Simulation summary

When the reaction Ga(C2H5)2* → GaC2H5* + H* + C2H4(g) (β-hydride elimination; the group's β H atom goes to a surface Si atom that is three or more bonds from its site) at the two atoms of one dimer (Si-Ga(C2H5)2 and Si-H) on otherwise adsorbate-free Si(001)-(2×1) (2.36 nm² simulation cell) is calculated with transition-state theory on r2SCAN+rVV10 (remark: not checked against measurements; the surface rearranged as it relaxed), the log10 of the rate constant in s⁻¹ from the start of the path at 400 °C is 10.0, the log10 of the rate constant in s⁻¹ from the start of the path at 600 °C is 10.5, the log10 of the rate constant in s⁻¹ from the start of the path at 800 °C is 10.9 and the log10 of the rate constant in s⁻¹ from the start of the path at 1000 °C is 11.2.